Simulation summary

According to DFT-PBEsol, hcp Ni (remark: without LO-TO splitting) has a highest zone-center phonon frequency of 306 cm-1.
According to DFT (r2SCAN), FePt2Co6 (C2/m, monoclinic) has a mean distance from the Co site to its 12 nearest neighbours of 2.568 Å.